As measured, Al0.5In0.5N (alloy, wurtzite, P63mc) has an optical gap of 2.56 eV (film, sputtered on sapphire, degenerate n-type 10^20-10^21 cm-3, Burstein-Moss shifted). Al1 In1 N2 (Pna21, No. 33) was studied in HSE06 hybrid DFT, where its calculated minimum direct band gap equals 2.78 eV.
SrMgSiSe4 (Ama2) was studied in DFT (PBE), where its calculated minimum direct band gap equals 2.43 eV.
VSiN2 (R-3m) was studied in r2SCAN meta-GGA, where its calculated minimum direct band gap equals 1.37 eV.
Ca2CuZn2Sb3 (P63/mmc) was studied in HSE06 hybrid DFT, where its calculated minimum direct band gap equals 0.24 eV, its ρ equals 5.32 g/cc and its energy above the lowest-energy combination of other phases equals -2 meV atom⁻¹.